DFT results

Crystal & Symmetry & Theory & Electric field gradient V$_{zz}$ at Co [×10²¹ V/m²] & Asymmetry parameter η of the Co EFG tensor & Magnitude of C$_Q$(Co) [MHz] & Highest pure quadrupole resonance frequency of cobalt [MHz] \\
\hline
K6CoF8 & R-3m & r2SCAN+U & 9.11 & 0.00 & 92.5 & 19.8 \\